With derived from Boltzmann transport at a constant relaxation time (r2SCAN's bands fitted to HSE06's, with spin-orbit coupling), and from Boltzmann transport with scattering in proportion to the density of states (r2SCAN's bands fitted to HSE06's, with spin-orbit coupling), we obtain for cubic Mg3PbO (Pm-3m) (temperature: 300, bands: hse06) a Seebeck coefficient without doping at 300 K on which both models agree of 0.0 μV/K.

Calculations on trigonal HfTeSe (P3m1) (temperature: 300, bands: hse06) with derived from Boltzmann transport at a constant relaxation time (r2SCAN's bands fitted to HSE06's, with spin-orbit coupling), and from Boltzmann transport with scattering in proportion to the density of states (r2SCAN's bands fitted to HSE06's, with spin-orbit coupling) yield a Seebeck coefficient without doping at 300 K on which both models agree of 78 μV/K.

Calculations on tetragonal ordered HgSe0.5S0.5 (I-42d) (temperature: 300, bands: hse06) with derived from Boltzmann transport at a constant relaxation time (r2SCAN's bands fitted to HSE06's, with spin-orbit coupling), and from Boltzmann transport with scattering in proportion to the density of states (r2SCAN's bands fitted to HSE06's, with spin-orbit coupling) yield a Seebeck coefficient without doping at 300 K on which both models agree of -51 μV/K.